Ca2AgN (space group Cmcm)
functional: HSE06
computed band gap: 0.00 eV

MgZnS2 (space group P3m1), 2 + 2 superlattice
functional: PBEsol
hole mass (harmonic mean over directions): 0.536 m_e
shear modulus (Hill average): 23.36 GPa
Young's modulus (Hill average): 62.77 GPa
Poisson's ratio (Hill average): 0.344
longitudinal speed of sound in a polycrystal: 5.658 km/s
transverse speed of sound in a polycrystal: 2.761 km/s

ordered Hf0.5Ti0.5CoB3 (space group Amm2), 1/1 superlattice
functional: rVV10
density of states within about 0.4 eV of the Fermi level: 0.266 states/eV per atom

AgPO2 (space group Pm)
functional: HLE17
electron effective mass: 0.74 electron masses

ordered HfTiTe1.5Se1.5 (space group P-1), 2/2 superlattice
functional: TASK
density of states within about 0.4 eV of the Fermi level: 0.428 states/eV per atom
spin polarisation near the Fermi level: 31.31 %
largest spin moment on one atom: 1.005 μB

Pt5Pb (space group Cmmm)
functional: r2SCAN
density: 19.81 g/cm³
mean distance to the nearest neighbour: 2.799 Å
lattice constant a: 4.145 Å
lattice constant b: 12.14 Å
lattice constant c: 3.940 Å
mean distance from Pb to its 12 nearest neighbours: 2.876 Å

ScPtPdZn (space group I-4m2)
functional: r2SCAN
volume: 15.7 Å³ per atom

MoW (space group P4/mmm), 3 + 3 superlattice
functional: PBEsol
density of states within about 0.4 eV of the Fermi level: 0.586 states/eV per atom
Poisson's ratio (Hill average): 0.304
longitudinal speed of sound in a polycrystal: 5.688 km/s
transverse speed of sound in a polycrystal: 3.018 km/s
elastic Debye temperature: 402.7 K